Compound & Space group & Functional & Remark & Mixing energy relative to LiLuPtGe and LiYPtGe in the F$\bar{4}$3m structure [meV/atom] \\
\hline
Li$_{2}$YLuPt$_{2}$Ge$_{2}$ & P$\bar{4}$m2 & DFT (LDA) & doubtful: it includes the strain energy of another functional's geometry & 0.243 \\